Q: What does r²SCAN give for Li_i at the 90° Shockley partial in Si (space group Fd-3m, #227) (Burgers vector 1/6⟨112⟩, line along ⟨110⟩, glide plane (111), core structure: glide set, with the double-period reconstruction, one defect per 15.4 Å of line)?
A: The distance from Li to its nearest atom (in the bulk, charge +1) is 2.44 Å and the Löwdin charge of Li (in the bulk, charge +1) is 0.75 e.